Task: estimate the HISS + one-dimensional multiphonon theory with HSE06 coupling result for Ag on Ti's site in tetragonal SrTiO3 (space group I4/mcm) (net spin 2 μB at charge -1 and 1 μB at charge -2) (remark: depends on the cell's size; may include a distortion of the host itself; other routes probably dominate; depends on where the coupling is taken; such values missed their lab check badly, and real capture can be far faster).
Answer: direct multiphonon capture cross-section at 300 K (hole capture at charge -2) 1.9e-17 cm²